First-principles data

* orthorhombic Mg2SiO4 (dimagnesium silicate) (space group Cmc21): r²SCAN shear modulus of elasticity 103 GPa, Young's modulus E 261 GPa; vs experimental value: Mg2SiO4 (Pnma): shear modulus = 81.6 GPa (300 K); Mg2SiO4 (orthorhombic, Pnma): Young's modulus = 201 GPa (polycrystal, 293 K)
* tetragonal ScFeC2 (space group P4/nmm): r²SCAN shear modulus of elasticity 98 GPa, Young's modulus E 249 GPa
* tetragonal BeAl2SiO6 (space group I41/amd): r²SCAN shear modulus of elasticity 150 GPa, Young's modulus E 368 GPa
* monoclinic CaMgSnO4 (space group P21/c): r²SCAN shear modulus of elasticity 89 GPa, Young's modulus E 224 GPa